Simulation summary

- O12 S3 V2 (C2/c, no. 15): r2SCAN+U hole effective mass at 8 degrees from the direction perpendicular to the ab plane 7.9 m_e, hole eff. mass (b direction) 9.4 m_e, m* of holes at 8° from the a-axis 17 m_e